* tetragonal PbTiO3: DFT (PBEsol) (remark: doubtful) mean electron mass 0.80 electron masses
* BiSbSe3 [No. 9], under biaxial strain of +2% in the (100) plane, other dimensions fixed: revPBE calculated band gap 0.77 eV
* Hf2Ti3N5 [No. 139]: MACE-MPA-0 (machine-learned potential) energy of formation -1.78 eV per atom
* cubic BaZrO3 [Pm-3m]: revPBE mean electron mass 0.51 electron masses
* Ge2SSe [No. 166], at 6 GPa: PET-OMAD-S (machine-learned potential) volume 18.7 Å³ per atom
* NbSi3C2Ge2 [No. 156]: GFN1-xTB (tight binding) volume 15.3 Å³ per atom
* InAl5As6 [No. 156], shear strain of +3.6% between the [1-100] and [11-20] directions: DFT (PBEsol) (remark: doubtful) mean electronic relative permittivity 10.39, long-wavelength refractive index (mean over directions) 3.223
* SnGe3 [P3m1], -1.2% uniaxial strain along [0001]: DFT-LDA volume 25.2 Å³ per atom